Calculated properties

* orthorhombic AuZnSr3Ba [Pmm2]: GGA-PBEsol (remark: doubtful: the cell and its end members may not have kept one structure) ΔH_mix relative to Sr4ZnAu (P4/mmm) and Ba4ZnAu (P4/mmm) -0.571 meV per atom